[DFT (r2SCAN)] silver nickel chromium selenide Ag2NiCr2Se6 [#12]: Se 4p electron count per atom (filled states) = 4.6, occupied Se 4p band center relative to the Fermi level = -3.26 eV
[r2SCAN+rVV10] Br2ClCs3 [#71]: Cs 5p electron count per atom (filled states) = 6.0, occupied Cs 5p band center relative to the valence band maximum = -6.22 eV, Br 4p electron count per atom (filled states) = 5.8, occupied Br 4p band center relative to the valence band maximum = -0.27 eV, Cl 3p electron count per atom (filled states) = 5.8, occupied Cl 3p band center relative to the valence band maximum = -0.61 eV
[DFT (r2SCAN)] intermetallic LaY2MgCo [#123]: La 5d electron count per atom (filled states) = 2.6, occupied La 5d band center relative to the Fermi level = -1.66 eV, La 4f electron count per atom (filled states) = 0.2, occupied La 4f band center relative to the Fermi level = -1.22 eV, Y 4d electron count per atom (filled states) = 2.0, occupied Y 4d band center relative to the Fermi level = -1.50 eV
[DFT (r2SCAN)] Ag2GeO6Te [#163]: Ag 4d electron count per atom (filled states) = 9.9, occupied Ag 4d band center relative to the valence band maximum = -1.54 eV, Ge 4s electron count per atom (filled states) = 0.6, occupied Ge 4s band center relative to the valence band maximum = -8.55 eV, Ge 4p electron count per atom (filled states) = 0.9, occupied Ge 4p band center relative to the valence band maximum = -5.61 eV
[r2SCAN+rVV10] C16H9F4IN4O [#2]: C 2p electron count per atom (filled states) = 2.6, occupied C 2p band center relative to the valence band maximum = -5.61 eV, H 1s electron count per atom (filled states) = 0.7, occupied H 1s band center relative to the valence band maximum = -6.50 eV, O 2p electron count per atom (filled states) = 4.6, occupied O 2p band center relative to the valence band maximum = -4.84 eV
[DFT (r2SCAN)] zirconium vanadium boride ZrV4B2 [#65]: Zr 4d electron count per atom (filled states) = 3.0, occupied Zr 4d band center relative to the Fermi level = -2.52 eV, V 3d electron count per atom (filled states) = 4.0, occupied V 3d band center relative to the Fermi level = -1.62 eV, B 2p electron count per atom (filled states) = 2.6, occupied B 2p band center relative to the Fermi level = -3.09 eV
[DFT (r2SCAN)] barium silver indium fluoride BaAgInF6 [#149]: In 5p electron count per atom (filled states) = 0.5, occupied In 5p band center relative to the valence band maximum = -4.60 eV, F 2p electron count per atom (filled states) = 5.7, occupied F 2p band center relative to the valence band maximum = -3.57 eV
[r2SCAN+rVV10] BrCl2K [#14]: K 3p electron count per atom (filled states) = 6.0, occupied K 3p band center relative to the valence band maximum = -11.56 eV, Br 4p electron count per atom (filled states) = 4.9, occupied Br 4p band center relative to the valence band maximum = -1.85 eV, Cl 3p electron count per atom (filled states) = 5.4, occupied Cl 3p band center relative to the valence band maximum = -1.58 eV
[r2SCAN+U] AgCoInF6 [P-31c]: In 5p electron count per atom (filled states) = 0.5, occupied In 5p band center relative to the valence band maximum = -5.25 eV, F 2p electron count per atom (filled states) = 5.6, occupied F 2p band center relative to the valence band maximum = -4.32 eV
[r2SCAN+rVV10] Pb5SnCl12 [C2/m]: Cl 3p electron count per atom (filled states) = 5.5, occupied Cl 3p band center relative to the valence band maximum = -2.42 eV
[r2SCAN+rVV10] Cs4O3S4V2 [#62]: Cs 5p electron count per atom (filled states) = 6.0, occupied Cs 5p band center relative to the valence band maximum = -7.37 eV, V 3d electron count per atom (filled states) = 3.3, occupied V 3d band center relative to the valence band maximum = -3.03 eV, O 2p electron count per atom (filled states) = 4.8, occupied O 2p band center relative to the valence band maximum = -3.33 eV
[DFT (r2SCAN)] AgO8Rb3Se2 [#164]: O 2p electron count per atom (filled states) = 5.0, occupied O 2p band center relative to the valence band maximum = -2.40 eV
[r2SCAN+rVV10] Cl6Ge2InNa [#15]: Cl 3p electron count per atom (filled states) = 5.4, occupied Cl 3p band center relative to the valence band maximum = -2.61 eV
[DFT (r2SCAN)] intermetallic Y3Pt3In2Sn [#38]: In 5p electron count per atom (filled states) = 2.3, occupied In 5p band center relative to the Fermi level = -2.70 eV, Sn 5s electron count per atom (filled states) = 1.3, occupied Sn 5s band center relative to the Fermi level = -7.95 eV, Sn 5p electron count per atom (filled states) = 2.9, occupied Sn 5p band center relative to the Fermi level = -3.12 eV
[r2SCAN+rVV10] C2H5ClCuO4 [#14]: Cu 3d electron count per atom (filled states) = 9.2, occupied Cu 3d band center relative to the valence band maximum = -2.06 eV, H 1s electron count per atom (filled states) = 0.5, occupied H 1s band center relative to the valence band maximum = -6.36 eV, C 2p electron count per atom (filled states) = 2.2, occupied C 2p band center relative to the valence band maximum = -5.92 eV
[DFT (r2SCAN)] intermetallic Hf2Ir3Al9 [#63]: Hf 5d electron count per atom (filled states) = 3.2, occupied Hf 5d band center relative to the Fermi level = -2.87 eV, Ir 5d electron count per atom (filled states) = 8.2, occupied Ir 5d band center relative to the Fermi level = -4.05 eV, Al 3p electron count per atom (filled states) = 2.2, occupied Al 3p band center relative to the Fermi level = -4.53 eV
[DFT (r2SCAN)] potassium zinc molybdenum oxide K2Zn2Mo3O12 [#14]: K 3p electron count per atom (filled states) = 6.0, occupied K 3p band center relative to the valence band maximum = -10.98 eV, Zn 3d electron count per atom (filled states) = 9.9, occupied Zn 3d band center relative to the valence band maximum = -3.85 eV, Mo 4d electron count per atom (filled states) = 3.4, occupied Mo 4d band center relative to the valence band maximum = -3.66 eV
[r2SCAN+rVV10] C13H9N3O4Se [#2]: N 2p electron count per atom (filled states) = 3.0, occupied N 2p band center relative to the valence band maximum = -4.36 eV, Se 4p electron count per atom (filled states) = 3.1, occupied Se 4p band center relative to the valence band maximum = -3.16 eV
[DFT (r2SCAN)] intermetallic Fe2TiIn [#123]: Fe 3d electron count per atom (filled states) = 6.7, occupied Fe 3d band center relative to the Fermi level = -2.68 eV, Ti 3d electron count per atom (filled states) = 2.9, occupied Ti 3d band center relative to the Fermi level = -1.89 eV, In 5s electron count per atom (filled states) = 1.2, occupied In 5s band center relative to the Fermi level = -6.66 eV
[DFT (r2SCAN)] scandium manganese ruthenium silicide Sc2MnRu5Si2 [#127]: Sc 3d electron count per atom (filled states) = 1.7, occupied Sc 3d band center relative to the Fermi level = -2.10 eV, Mn 3d electron count per atom (filled states) = 5.5, occupied Mn 3d band center relative to the Fermi level = -2.61 eV, Ru 4d electron count per atom (filled states) = 7.5, occupied Ru 4d band center relative to the Fermi level = -2.39 eV
[DFT (r2SCAN)] Gd3ScO [Pm-3m]: Gd 5d electron count per atom (filled states) = 2.2, occupied Gd 5d band center relative to the Fermi level = -1.35 eV, Gd 4f electron count per atom (filled states) = 7.0, occupied Gd 4f band center relative to the Fermi level = -5.31 eV, Sc 3d electron count per atom (filled states) = 1.6, occupied Sc 3d band center relative to the Fermi level = -0.74 eV
[r2SCAN+rVV10] RbLiBr2 [Cmcm]: Rb 4p electron count per atom (filled states) = 6.0, occupied Rb 4p band center relative to the valence band maximum = -8.99 eV, Br 4p electron count per atom (filled states) = 5.8, occupied Br 4p band center relative to the valence band maximum = -0.93 eV
[r2SCAN+U] CrO6P2 [#15]: Cr 3d electron count per atom (filled states) = 4.3, occupied Cr 3d band center relative to the valence band maximum = -2.14 eV, P 3p electron count per atom (filled states) = 0.9, occupied P 3p band center relative to the valence band maximum = -8.54 eV, O 2p electron count per atom (filled states) = 4.7, occupied O 2p band center relative to the valence band maximum = -6.44 eV
[DFT (r2SCAN)] pyrochlore In2Ir2O7: In 5s electron count per atom (filled states) = 0.6, occupied In 5s band center relative to the Fermi level = -5.80 eV, In 5p electron count per atom (filled states) = 0.7, occupied In 5p band center relative to the Fermi level = -4.91 eV, Ir 5d electron count per atom (filled states) = 6.6, occupied Ir 5d band center relative to the Fermi level = -3.34 eV
[DFT (r2SCAN)] Ca8Rh2Ge [Cm]: Rh 4d electron count per atom (filled states) = 9.1, occupied Rh 4d band center relative to the Fermi level = -1.79 eV, Ge 4s electron count per atom (filled states) = 1.8, occupied Ge 4s band center relative to the Fermi level = -7.89 eV, Ge 4p electron count per atom (filled states) = 4.3, occupied Ge 4p band center relative to the Fermi level = -1.52 eV
[r2SCAN+rVV10] BiAl2Se4 [P4/nnc]: Bi 6s electron count per atom (filled states) = 1.9, occupied Bi 6s band center relative to the valence band maximum = -9.65 eV, Bi 6p electron count per atom (filled states) = 2.5, occupied Bi 6p band center relative to the valence band maximum = -2.23 eV, Al 3p electron count per atom (filled states) = 1.7, Se 4p electron count per atom (filled states) = 4.6
[r2SCAN+rVV10] AgIrCl6 [C2]: Ag 4d electron count per atom (filled states) = 9.6, occupied Ag 4d band center relative to the valence band maximum = -3.18 eV, Ir 5d electron count per atom (filled states) = 7.1, occupied Ir 5d band center relative to the valence band maximum = -3.11 eV, Cl 3p electron count per atom (filled states) = 5.3, occupied Cl 3p band center relative to the valence band maximum = -2.79 eV
[DFT (r2SCAN)] Ag3Ca3P2Si [#189]: Ag 4d electron count per atom (filled states) = 9.8, occupied Ag 4d band center relative to the Fermi level = -4.86 eV, Si 3p electron count per atom (filled states) = 3.8, occupied Si 3p band center relative to the Fermi level = -2.23 eV, P 3p electron count per atom (filled states) = 4.7, occupied P 3p band center relative to the Fermi level = -2.25 eV
[r2SCAN+rVV10] C4H3BrClN3 [P21/c]: Br 4p electron count per atom (filled states) = 5.0, occupied Br 4p band center relative to the valence band maximum = -2.61 eV, Cl 3p electron count per atom (filled states) = 5.1, occupied Cl 3p band center relative to the valence band maximum = -3.46 eV
[DFT (r2SCAN)] intermetallic MnRhPt2 [#65]: Mn 3d electron count per atom (filled states) = 5.5, occupied Mn 3d band center relative to the Fermi level = -3.15 eV, Rh 4d electron count per atom (filled states) = 8.2, occupied Rh 4d band center relative to the Fermi level = -2.75 eV, Pt 5d electron count per atom (filled states) = 9.0, occupied Pt 5d band center relative to the Fermi level = -3.74 eV
[DFT (r2SCAN)] As4Hf2Ni2Pd2Ti [#6]: Hf 5d electron count per atom (filled states) = 3.1, occupied Hf 5d band center relative to the Fermi level = -3.33 eV, Ti 3d electron count per atom (filled states) = 3.0, occupied Ti 3d band center relative to the Fermi level = -2.36 eV, Ni 3d electron count per atom (filled states) = 8.9, occupied Ni 3d band center relative to the Fermi level = -2.18 eV
[DFT (r2SCAN)] niobium cobalt germanide NbCoGe [#216]: Nb 4d electron count per atom (filled states) = 4.2, occupied Nb 4d band center relative to the valence band maximum = -2.09 eV, Co 3d electron count per atom (filled states) = 7.9, occupied Co 3d band center relative to the valence band maximum = -1.58 eV, Ge 4s electron count per atom (filled states) = 1.3, occupied Ge 4s band center relative to the valence band maximum = -8.84 eV